GGA-PBEsol predicts that the band of the bend of OH bonded to Hf and Si (one mode per cell) at the reacting site after the step O-HfCl3* + H2 → O-HfHCl2* + HCl (earlier: HfCl4 binds at O-H and loses Cl as HCl) on α-cristobalite SiO2(101) with 4.9 single silanols per nm² (1.6 nm² cell) (remark: such values missed their lab check in r2SCAN+rVV10; the product may have lower forms) has a band position (harmonic approximation) of 1152 1/cm.
r2SCAN+rVV10 gives the band of the O-H stretch of weakly hydrogen-bonded OH bonded to two Al (the higher in wavenumber of 2 such; one mode per cell) at the reacting site before the step O-H* + O-SiMe2(NMe2)* → (O)2SiMe2* + HNMe2 (earlier: SiMe2(NMe2)2 binds at O-H and loses NMe2 as HNMe2) on hydroxylated α-Al2O3(0001) surface with 15.3 bridging OH groups per nm² (in-plane cell area of 1.4 nm²) (remark: such values missed their lab check in r2SCAN+rVV10) a band position (harmonic approximation) of 3894 1/cm and a harmonic frequency ω of the deuterated analog (D for H) of 2834 1/cm.
rev-vdW-DF2 predicts that the band of the C-C stretch of CH3 bonded to C (mixed with the O-C stretch of CH bonded to two C and O; the lower in wavenumber of 2 such; one mode per cell) at the reacting site before the step O-AlMe(OiPr)* + H2O → O-Al(OH)(OiPr)* + CH4 (earlier: AlMe2(OiPr) monomer binds at O-H and loses Me as CH4) on amorphous InGaZnO4 slab bearing 6.9 OH per square nanometer of surface (in-plane cell area of 1.2 nm²) (remark: such values missed their lab check in r2SCAN+rVV10; one small patch, and a learned potential made the glass) has a band position (harmonic approximation) of 813 1/cm.
r2SCAN meta-GGA predicts that the complex formed by substitutional nitrogen on the phosphorus site and substitutional silicon on the gallium site (N(P)–Si(Ga)) in gallium phosphide (GaP) (charge -1, Cs symmetry, local vibrational mode: the 7th highest of 8, in a phonon gap) (remark: its lab check passed, but had no case like this) has a harmonic wavenumber ν̃ of 270 1/cm and a harmonic frequency with the defect's ²⁸Si replaced by ³⁰Si of 267 1/cm.
r2SCAN+rVV10 predicts that the band of the Ge-Si stretch of SiH3 bonded to Ge (one mode per cell) at the reacting site before the step SiH3* → SiH* + H2(g) (at two bonded surface atoms (Ge-SiH3 and Ge-H)) on otherwise hydrogen-terminated Si(110) surface (in-plane cell area of 1.3 nm²) has a band position (harmonic approximation) of 342 1/cm and a harmonic frequency ω of the deuterated analog (D for H) of 330 1/cm.
GGA-PBEsol predicts that the band of the antisymmetric C-H stretch of CH3 bonded to three Mo (one mode per cell) at the reacting site after the step GaMe3 → GaMe2* + Me* on clean Mo(110) surface (in-plane cell area of 1.1 nm²) (remark: such values missed their lab check in r2SCAN+rVV10; the product may have lower forms) has a band position (harmonic approximation) of 2676 1/cm.
rev-vdW-DF2 predicts that the band of the rock of CH3 bonded to N (the 2nd highest in wavenumber of 3 such; one mode per cell) at the reacting site before the step NMe2* → MeN=CH2* + H* (earlier: NMe2 is adsorbed alone) on clean Ru(0001) surface (in-plane cell area of 1.0 nm²) (remark: such values missed their lab check in r2SCAN+rVV10) has a band position (harmonic approximation) of 1080 1/cm.
RPBE at r2SCAN's lattice gives B on Si's site next to O on N's site in Si2N2O (Cmc21) (charge 0, C1 symmetry, local vibrational mode: the highest of 2, mainly a stretch of O-B) (remark: its lab check passed, but had no case like this; may lie within the host's longitudinal optical band) a harmonic wavenumber ν̃ of 1210 1/cm.
r2SCAN+rVV10 predicts that the band of the wag of NH2 bonded to Hf and Si (mixed with the twist of NH2 bonded to Hf and Si; the higher in wavenumber of 2 such; one mode per cell) at the reacting site after the step N-HfCl2(NH2)* + NH3 → N-HfCl(NH2)2* + HCl (earlier: HfCl4 binds at N-H and loses Cl as HCl, then NH3 replaces the grafted group's Cl with NH2, releasing HCl) on β-Si3N4(0001) surface terminated with 6.0 NH2 and 6.0 NH per nm² (in-plane cell area of 1.5 nm²) (remark: such values missed their lab check in r2SCAN+rVV10; the product may have lower forms) has a band position (harmonic approximation) of 975 1/cm.
r2SCAN meta-GGA gives the complex formed by substitutional tantalum on the hafnium site and a hydrogen interstitial (Ta(Hf)–H(i)) in polar orthorhombic hafnium oxide (Pca21) (charge -2, C1 symmetry, local vibrational mode: the highest of 3) a harmonic wavenumber ν̃ of 1901 1/cm and a harmonic wavenumber with deuterium substituted for the hydrogen atom of the defect of 1352 1/cm.
r2SCAN+rVV10 gives the band of the Si-O stretch of OH bonded to Si (mixed with the bend of OH bonded to Si; motion of the slab's own bonds; the lower in wavenumber of 2 such; 3 modes per cell) at the reacting site before the step O-H* + MoO2Cl2 → O-MoO2Cl* + HCl on Si0.5Ge0.5(100) with OH on the Si atom and H on the Ge atom of every dimer, alternating sides along the row (in-plane cell area of 1.2 nm²) (remark: one random arrangement of the alloy) an intensity-weighted harmonic frequency ΣI_iω_i/ΣI_i of 806 1/cm.
r2SCAN+rVV10 predicts that the band of the rock of CH3 bonded to N (mixed with the antisymmetric N-C stretch of CH3 bonded to N; the 3rd highest in wavenumber of 3 such; 6 modes per cell) at the reacting site after the step N-H* + Hf(NMe2)4 → N-Hf(NMe2)3* + HNMe2 on NH2/H-terminated AlN(10-10) (one NH2 on each surface Al, one H on each surface N) (in-plane cell area of 0.9 nm²) (remark: noisy force constants; the product may have lower forms) has an intensity-weighted harmonic frequency ΣI_iω_i/ΣI_i of 1085 1/cm and a harmonic frequency ω of the deuterated analog (D for H) of 832 1/cm.
GGA-PBEsol gives the band of the symmetric N-C stretch of CH3 bonded to N (one mode per cell) at the reacting site before the step NMe2* + H* → HNMe2 (earlier: HNMe2 dissociates at a bond to H) on clean Rh(111) surface (in-plane cell area of 1.0 nm²) (remark: such values missed their lab check in r2SCAN+rVV10) a band position (harmonic approximation) of 921 1/cm.
HSE06 at r2SCAN's lattice gives the complex formed by substitutional indium on the gallium site and substitutional magnesium on the gallium site (In(Ga)–Mg(Ga)) in gallium nitride (GaN) (charge -1, Cs symmetry, local vibrational mode: the 3rd highest of 3, in a phonon gap) (remark: its lab check passed, but had no case like this) a harmonic wavenumber ν̃ of 365 1/cm.